DFT results

At the PBEsol level, Hg on the La site in LaAuO2 (space group P6_3/mmc) (1/8 substitution) shows a calculated widest DOS gap near the Fermi level E_F of 1.682 eV and a calculated HOMO-LUMO gap of 0.000 eV.